Calculated properties

Calculations on Sc2HfN3 in P-3m1 with r2SCAN meta-GGA yield a ρ of 7.515 g/cc, a nearest-neighbor distance averaged over all atoms of 2.236 Å, a unit cell dimension a of 3.185 Å, a lattice constant c of 7.808 Å and an average Sc-site bond length (6 nearest neighbors) of 2.262 Å.

Calculations on Rb2K2Au4SeS3 in Imm2 with r2SCAN meta-GGA yield a ρ of 5.655 g/cc, a nearest-neighbor distance averaged over all atoms of 2.665 Å, a unit cell dimension a of 6.549 Å, a length of lattice vector b of 13.39 Å, a lattice constant c of 8.117 Å and an average distance d_avg from Se to the 2 nearest atoms of 2.437 Å.

With r2SCAN meta-GGA, we obtain for Ir₅Pt in P4/mmm a ρ of 22.24 g/cc, a nearest-neighbor distance averaged over all atoms of 2.697 Å, a unit cell dimension a of 2.726 Å, a lattice constant c of 11.62 Å and an average Pt-site bond length (12 nearest neighbors) of 2.766 Å.

Calculations on CuGaSnTe4 in I-4 with HSE06 hybrid DFT yield a ρ of 5.710 g/cc, a nearest-neighbor distance averaged over all atoms of 2.644 Å, a unit cell dimension a of 6.067 Å, a lattice constant c of 12.05 Å and an average Ga-site bond length (4 nearest neighbors) of 2.642 Å.

With r2SCAN meta-GGA, we obtain for MgLaPd₂Si in I4̄m2 a ρ of 6.779 g/cc, a nearest-neighbor distance averaged over all atoms of 2.686 Å, a unit cell dimension a of 4.276 Å, a lattice constant c of 10.83 Å and an average Si-site bond length (8 nearest neighbors) of 2.777 Å.

Calculations on Rh3Al in P63/mmc with r2SCAN meta-GGA yield a ρ of 10.19 g/cc, a nearest-neighbor distance averaged over all atoms of 2.665 Å, a unit cell dimension a of 5.399 Å, a lattice constant c of 4.332 Å and an average Al-site bond length (12 nearest neighbors) of 2.682 Å. In experiments on Rh3Al (phase not stated), the density is 10.089 g/cm³ (X-ray).

Calculations on HfSi₃C₄ in Amm2 with r2SCAN meta-GGA yield a ρ of 5.505 g/cc, a nearest-neighbor distance averaged over all atoms of 1.919 Å, a unit cell dimension a of 3.191 Å, a length of lattice vector b of 6.466 Å, a lattice constant c of 9.087 Å and an average Hf-site bond length (4 nearest neighbors) of 2.090 Å.

Calculations on V₂TaSi₂ in P4/mbm with r2SCAN meta-GGA yield a ρ of 8.115 g/cc, a nearest-neighbor distance averaged over all atoms of 2.454 Å, a unit cell dimension a of 6.564 Å, a lattice constant c of 3.219 Å and an average Ta-site bond length (4 nearest neighbors) of 2.584 Å.

Calculations on PtTeO₄ in I4̄ with r2SCAN meta-GGA yield a ρ of 7.172 g/cc, a nearest-neighbor distance averaged over all atoms of 1.891 Å, a unit cell dimension a of 6.434 Å, a lattice constant c of 4.326 Å and an average Te-site bond length (4 nearest neighbors) of 1.871 Å.

With r2SCAN meta-GGA, we obtain for Mg₄Zn₂S₄TeSe in Cm a ρ of 3.285 g/cc, a nearest-neighbor distance averaged over all atoms of 2.419 Å, a unit cell dimension a of 7.070 Å, a length of lattice vector b of 12.10 Å, a lattice constant c of 6.649 Å and a conventional unit cell angle β of 90.18 degrees.

With r2SCAN meta-GGA, we obtain for NbRuMo₄ in P3m1 a ρ of 10.21 g/cc, a nearest-neighbor distance averaged over all atoms of 2.696 Å, a unit cell dimension a of 4.432 Å, a lattice constant c of 5.523 Å and an average Ru-site bond length (8 nearest neighbors) of 2.739 Å.

Calculations on InGaTe₂ in I4/mcm with DFT (PBEsol) yield a ρ of 6.426 g/cc, a nearest-neighbor distance averaged over all atoms of 2.830 Å, a unit cell dimension a of 8.241 Å, a lattice constant c of 6.692 Å and an average Te-site bond length (2 nearest neighbors) of 2.658 Å.